Simulation summary

WC gives the (10-10) surface plane of hexagonal ZrS (zirconium monosulfide) (P63/mmc, No. 194) (film 11.6 angstroms in thickness) a computed energy band gap of 0.0 eV. Measurements on bulk ZrS (NaCl type, Fm-3m) find a band gap of 0 eV (a metal, no gap). DFT (PBEsol) gives As on the Si site (As(Si)) (next to 6 Co and 3 Pd) in hexagonal PdCoSi (P-62m, No. 189) (1 in every 9 substituted) a D(E) averaged from about 0.4 eV below to about 0.4 eV above EF of 0.802 states/eV per atom, a spin polarisation near the Fermi level of -28.78 % and a largest single-site spin moment (m_max) of 0.602 μB. WC predicts that the (001) surface plane of tetragonal LiAlO2 (lithium aluminum oxide) (P41212, No. 92) (film 9.4 angstroms in thickness) (remark: doubtful: it includes the strain energy of another functional's geometry) has a surface energy γ of 1.6 J/m². r2SCAN meta-GGA gives a neutral Si-on-Ge antisite defect (Si(Ge)) in trigonal ordered Si0.5Ge0.25Sn0.25 (P3m1, No. 156) (36-site supercell, all Δμ = 0 relative to the elemental phases) (remark: doubtful: it includes the strain energy of another functional's geometry) an E_f of 0.2 eV. r2SCAN+D4 predicts that an ultrathin sheet of tetragonal LiOH (lithium hydroxide) (P4/nmm, No. 129) (5-layer) has a valence band maximum below the vacuum level of 5.2 eV. r2SCAN meta-GGA predicts that tetragonal Al2NiCo (110) (P4/mmm, No. 123) (film 9.9 angstroms in thickness) has a surface energy γ of 2.0 J/m². DFT (PBEsol) predicts that trigonal CrTiSb2 (10-10) (P-3m1, No. 164) (film 14.0 angstroms in thickness) has a net magnetic moment μ of 0.6 Bohr magnetons per atom. DFT (PBE) gives B33 NiZr (001) (film 10.2 angstroms in thickness) a mean nearest-neighbour distance of 2.592 Å, a slab thickness between the outermost nuclei of 7.994 Å and a minimum distance between any two atoms of 2.566 Å. DFT (PBE) predicts that trigonal ordered Mg0.5Zn0.5Se (11-20) (P3m1, No. 156) (film 6.2 angstroms in thickness) has a surface energy γ of 0.4 J/m². AM05+U predicts that orthorhombic TiMo2HfO8 (Pmmm, No. 47) has a D(E) averaged from about 0.4 eV below to about 0.4 eV above EF of 0.073 states/eV per atom, a spin polarisation near the Fermi level of 97.59 % and a largest single-site spin moment (m_max) of 1.825 μB. PW91 predicts that a thin film exposing the (100) face of ordered Zr0.5Ti0.5O2 (approx. thickness 10 Å, Se instead of the outermost O) has an electron affinity χ of 4.8 eV. DFT (PBE) gives a neutral Nb vacancy (V(Nb)) in orthorhombic ordered Ta0.75Nb0.25N (Cmm2, No. 35) (supercell of 32 atoms) a computed HOMO-LUMO gap of 0.000 eV. DFT (PBEsol) predicts that rock-salt sodium fluoride has an orientationally averaged electronic relative permittivity εr,∞ of 1.883, a long-wavelength index of refraction (isotropic average) of 1.372 and a birefringence n∥ − n⊥ relative to the optic axis of 0.000. Measurements on it find an electronic permittivity of 1.74 (rocksalt, long-wavelength electronic) and a refractive index of 1.3319 (at 405 nm). PBE+D3 gives a sheet of Janus SnSSe (P3m1) (2 layers) (remark: doubtful) a valence band maximum below the vacuum level of 6.3 eV. DFT-LDA gives the (101) surface plane of tetragonal Bi2O2Se (bismuth oxyselenide) (I4/mmm, No. 139) (film 11.2 angstroms in thickness) a valence band maximum below the vacuum level of 4.7 eV. Experimentally, Bi2O2Se (I4/mmm) has an ionisation energy of 5.1 eV (n-type, valence band level). AM05 gives a neutral Sn-on-Ge antisite defect (Sn(Ge)) in trigonal GeSiCSn (P3m1, No. 156) (36-site supercell, all Δμ = 0 relative to the elemental phases) (remark: doubtful: it includes the strain energy of another functional's geometry) an E_f of 1.0 eV.